First-principles data

compound; symmetry; case; method; remark; result
tetragonal AgZnVO₄ (silver zinc vanadium oxide); No. 82; substitutional lithium on the zinc site (Li_Zn), equilibrated with the crystal's decomposition phases; r2SCAN with HSE06 band edges; further charges may be stable; formation energy with Fermi level in mid gap 0.49 eV
BaSi2O5; C2/c; As on Si's site, site 8f at 0.07 0.11 0.77; r2SCAN with HSE06 band edges; further charges may be stable; "zero phonon line (hole capture at charge -1) 3.36 eV; relaxation energy (hole capture at charge -1) 1.60 eV; mean phonon energy (hole capture at charge -1) 52 meV; lower bound on the Huang Rhys factor (hole capture at charge -1) 30.7; classical barrier to nonradiative capture (hole capture at charge -1) 0.48 eV; emission peak if radiative (hole capture at charge -1) 1.76 eV"